Computed values

## orthorhombic NiSO4 (nickel sulfate) [Cmcm, #63]
r2SCAN+U results
G-modulus: 59 GPa
elastic modulus: 146 GPa

## orthorhombic Ga3 Mn5 [Cmmm, #65]
r²SCAN results
G-modulus: 55 GPa
elastic modulus: 135 GPa

## orthorhombic Ba1 Pd2 Sn1 [Pmmn, #59]
r2SCAN+rVV10 results
G-modulus: 18 GPa
elastic modulus: 50 GPa

## cubic Eu2 H6 Os1 [Fm-3m, #225]
r²SCAN results
G-modulus: 32 GPa
elastic modulus: 82 GPa